{"formula": "germanium", "case": "defect pair of substitutional P and substitutional P, net spin 0 μB at charge +2 and 1 μB at charge +1", "xc": "HSE", "remark": "the pair isn't bound at some charges", "mass-weighted atomic displacement between the relaxed +2 and +1 charge states [amu^½ Å]": 3.58, "largest atomic displacement between the +2 and +1 charge states [Å]": 0.20}